{"formula": "lone Au adatom at a square-microfaceted A step on Ag(111)", "xc": "RPBE", "remark": "the same calculation in r2SCAN+rVV10 missed its lab check on metal adatoms", "ΔE_ads at the bottom of the step, from the free atom (negative for exothermic adsorption) [eV]": -2.508}
{"formula": "nitrogen vacancy with an added hydrogen atom near the interface of Al₂O₃ deposited on GaN(0001)", "case": "1.5 Å into the GaN from interface 1, the Ga face, (0001), of GaN against Al2O3", "xc": "HSE06", "remark": "one site in one model; this method missed its lab check", "isotropic hyperfine coupling constant A_iso of the 69Ga nucleus with the most spin density, charge state +1 [MHz]": 1001.2}
{"formula": "hydrogen-terminated germanium (111) with one Ge-H bond per top-layer atom", "case": "etch step (*Ge)SiH2Cl + HF(g) + H2O(g) → *GeH + H2O(g) + SiH2ClF(g) (HF breaking the last Si-Ge back bond, with H2O as the proton's relay), 1.25 nm² cell", "xc": "transition-state theory on rev-vdW-DF2//r2SCAN+rVV10", "remark": "r2SCAN+rVV10 missed its lab check on barriers", "log10 of the rate constant in s⁻¹ for reaction from the adsorbed state at 25 °C": -4.0, "log10 of the rate constant in s⁻¹ for reaction from the adsorbed state at 250 °C": 1.7, "log10 of the rate constant in s⁻¹ for reaction from the adsorbed state at 600 °C": 4.5}
{"formula": "first transition state in the aqueous cleavage of the B-N bond of B(NH2)2-NHB(NH2)2 (a cluster model of boron nitride) by acid hydrolysis with H3O⁺", "case": "3 further explicit waters, etchant at 1 mol/L, associative path; at this point: B-O forms", "xc": "ωB97M-V/SMD//B3LYP-D4", "Wiberg bond index (WBI) for the B-N bond to the departing group": 0.98, "IAO net charge q(B) of the central atom [e]": 0.78, "leaving N atom charge (IAO) [e]": -0.84, "WBI(B–O, forming)": 0.32}
{"formula": "a free-standing (001) film of 2 cation layers cut from polar orthorhombic (Pca21) ZrO2", "case": "polar axis c, 1×2 cell, with 1 × (O²⁻ added on the positive face and O²⁻ taken off on the negative face) per 53 Å² cell, faces named by its polarization as cut", "xc": "r2SCAN+rVV10", "remark": "not checked against measurements; the film left that phase as it relaxed, and what it became depends on the search; rough, as the bare film leaves this phase", "energy change relative to the bare film per pair of surface charges added (negative = favorable) [eV]": -1.121}
{"formula": "reaction Ru(PhEt)* → Ru(cyclo[C(CH2CH2)CHCHCHCHCH])* + H* on Ru(10-15) precovered with 13.3 O per nm²", "case": "1.35 nm² cell, PhEt: ethylbenzene", "xc": "optB88-vdW//rev-vdW-DF2", "remark": "the same calculation in rev-vdW-DF2 missed its lab check on clean surfaces' barriers; the surface itself rearranges; the search may have missed a lower arrangement of the layer; it binds differently on the clean surface", "ETS(covered) − ETS(clean), both relative to the gas phase [eV]": 3.09}
{"formula": "H interstitial near the amorphous La₂O₃/amorphous SiO₂ interface", "case": "1.6 Å into the amorphous La2O3 from interface 1, bonded to 1 La + 1 O at charge +1, bonded to 3 La at charge -1", "xc": "HISS", "remark": "one site in one model; not converged with the cell's size; its depth differs with its charge; the same calculation in HSE06 missed its lab check", "+1/-1 trap level above the valence band edge of amorphous La₂O₃ [eV]": 3.85}
{"formula": "(1̄11)-oriented HfF₄ surface", "case": "reaction Hf* + 4 F* + 2 Sn(acac)2(g) → Hf vacancy + HfF2(acac)2(g) + 2 SnF(acac)(g) at a top Hf atom (originally bonded to 6 F), 1.78 nm² cell", "xc": "ωB97M-V//r2SCAN+rVV10", "remark": "r2SCAN+rVV10 missed its lab check on which materials etch", "energy change of the overall reaction per etched atom [eV]": 1.90}
{"formula": "amorphous indium gallium zinc oxide with an atomic ratio of In:Ga:Zn = 2:1:2", "case": "O atom (bonded to 2 In and 1 Zn; 3.38 Å from the defect) at interstitial H (charge -1; as a hydroxyl; nearest metals Zn at 2.3 Å, Zn at 2.4 Å, In at 2.4 Å, Zn at 2.5 Å and Ga at 3.3 Å)", "xc": "r2SCAN", "remark": "such values missed their lab check; a learned potential made the glass; it may ionize in a larger cell; metals trap two of the electrons, and in HSE06 such forms are almost never as stable as charge +1", "electric quadrupole coupling constant C_Q of the O-17 nucleus [MHz]": 4.65, "asymmetry ηQ of the quadrupole coupling tensor": 0.27}
{"formula": "Si₃H₈* on Si-terminated C54-TiSi₂(111) precovered by F* at 15.4 nm⁻²", "case": "1.36 nm² cell", "xc": "r2SCAN+rVV10//rev-vdW-DF2", "remark": "the same calculation in rev-vdW-DF2 missed its lab check on clean surfaces; the surface itself rearranges; the layer rearranges into a lower form than its reference; an adsorbed state may be short-lived; it may split as it lands; the layer has a lower arrangement that the search missed; may include a further rebuilding of the surface; it binds differently on the clean surface", "adsorption energy relative to that on the clean surface (positive = destabilized) [eV]": 0.50}
{"formula": "zincite (OZn)", "case": "Sn(Zn) defect, net spin 0 μB at charge +2 and 1 μB at charge +1", "xc": "HISS", "remark": "such barriers missed their lab check, and real ones can be far lower", "classical h⁺ capture barrier (CCD curve crossing, q_initial = +1) [eV]": 1.16}
{"formula": "amorphous indium gallium zinc oxide with an atomic ratio of In:Ga:Zn = 2:3:1", "case": "O atom (neighbours Ga at 1.91 Å (which has 4 O), In at 2.14 Å (5 O), In at 2.38 Å (6 O), In at 2.39 Å (6 O)), defect-free, quenched sample 5, 1 eV broadening, energy scale calibrated to ZnO's measured peak", "xc": "r2SCAN with a full core hole", "remark": "such values missed their lab check; a learned potential made the glass", "O K-edge absorption threshold (taken at a cross-section of 0.25 Mb) [eV]": 531.84, "centre of gravity of the oxygen K-edge X-ray absorption spectrum over 528–548 eV [eV]": 538.31, "O K-edge XANES peak energy (peak 1 of 3) [eV]": 533.3, "hν at the 2nd of 3 O K-edge absorption maxima [eV]": 539.2, "hν at O K-edge XAS peak 3 of 3 [eV]": 541.6}
{"formula": "hydrogen transfer from SiH₃Br* to the Sc/Si-terminated ScSi(010) surface (c < a < b axis convention) to give SiH₂Br* and H*", "xc": "harmonic transition-state theory on r2SCAN+rVV10//rev-vdW-DF2", "remark": "the same calculation in rev-vdW-DF2 missed its lab check on barriers; it probably has a faster way to split; no saddle was found on the path", "log10 of the reactive sticking coefficient at 300 °C": 0.0}
{"formula": "one additional Cl atom incorporated in an amorphous Ta₅₀C₂₅N₂₅ matrix", "case": "mean over cells, most stable site half filled in equilibrium with ideal Cl2 gas", "xc": "r2SCAN", "remark": "not checked against measurements; a site's energy may be too low, if the glass itself settled; a most stable site has a host atom moved to another place, and a lower one may have been missed; the glass itself settled at a site, which makes this unsure; a learned potential made the glass", "lg(p_gas/bar) at 25 °C": -12.5, "lg(p_gas/bar) at 100 °C": -8.1, "lg(p_gas/bar) at 400 °C": -0.4}
{"formula": "V_O carrying 2 extra H atoms near the amorphous SiO₂/single-layer MoS₂ interface", "case": "1.8 Å into the amorphous SiO2 from interface 1", "xc": "HISS", "remark": "one site in one model; includes a wider rearrangement of the stack; not checked against measurements", "binding energy (positive if bound) relative to 2 free H atoms (Fermi level at the VBM of monolayer MoS2) [eV]": 5.55}
{"formula": "diffusion of the interstitial H along the coincidence interface of C54 TiSi2(001) with bcc Ta(110)", "case": "matched at 6:15 surface cells, rotated by 10.7°, Ta strained by 1.6% and 0.2%, with a the shortest axis and c the longest", "xc": "RPBE", "remark": "the same calculation in r2SCAN missed its lab check; an idealized interface", "energy barrier to migration along [110] [eV]": 0.29, "Em (in-plane, ⊥ [110]) [eV]": 0.29, "lowest-direction migration energy relative to bulk [eV]": -0.09, "migration barrier in the easiest direction minus the bulk's, plus the segregation energy [eV]": -0.97}